Computed values

Within r2SCAN meta-GGA, TmCoGe2 (space group Cmcm) is found to have a Tm 5d orbital occupancy per atom of 2.2, a normalized first moment of the occupied Tm 5d projected density of states about E_F of -3.02 eV, a Co 3d orbital occupancy per atom of 8.1, a normalized first moment of the occupied Co 3d projected density of states about E_F of -1.68 eV, a Ge 4s orbital occupancy per atom of 1.3 and a normalized first moment of the occupied Ge 4s projected density of states about E_F of -9.29 eV. Within r2SCAN meta-GGA, the barium strontium oxide BaSrO2 (space group P4/mmm, no. 123) is found to have a Ba 5p orbital occupancy per atom of 5.9, a normalized first moment of the occupied Ba 5p projected density of states about the VBM of -10.75 eV, an O 2p orbital occupancy per atom of 5.4 and a normalized first moment of the occupied O 2p projected density of states about the VBM of -1.27 eV. Within r2SCAN meta-GGA, the lanthanum indium sulfide LaInS3 (space group Pnma, no. 62) is found to have a S 3p orbital occupancy per atom of 4.7 and a normalized first moment of the occupied S 3p projected density of states about the VBM of -2.38 eV. the titanium sulfide Ti5S8 (space group Pm, no. 6) was studied in r2SCAN+rVV10, where its Ti 3d orbital occupancy per atom equals 2.8, its normalized first moment of the occupied Ti 3d projected density of states about E_F equals -3.34 eV, its S 3p orbital occupancy per atom equals 4.6 and its normalized first moment of the occupied S 3p projected density of states about E_F equals -4.00 eV.